Simulation summary

At the r2SCAN meta-GGA level, a Si vacancy with added H near the interface of pseudomorphic Si0.75Ge0.25 on Si(001) (located in Si0.75Ge0.25, interface 1 at a distance of 3.4 Å) (remark: one site in one model; this method missed its lab check) shows a Si-H bond length (charge state -1) of 1.488 Å, a harmonic Si-H stretch wavenumber (charge state -1) of 2138 cm-1, an anharmonic Si-H stretch wavenumber (charge state -1) of 2045 cm-1, a harmonic Si-D stretch wavenumber (charge state -1) of 1538 cm-1 and an anharmonic Si-D stretch wavenumber (charge state -1) of 1490 cm-1.

According to r2SCAN meta-GGA, H-containing B_Si complex near the SiO2/Si(001) interface (model no. 3) (in the silicon, 3.5 Å away from interface 1) (remark: one site in one model; this method missed its lab check) has a Si-H bond length (charge state 0) of 1.490 Å, a harmonic Si-H stretch wavenumber (charge state 0) of 2167 cm-1, an anharmonic Si-H stretch wavenumber (charge state 0) of 2094 cm-1, a harmonic Si-D stretch wavenumber (charge state 0) of 1560 cm-1 and an anharmonic Si-D stretch wavenumber (charge state 0) of 1521 cm-1.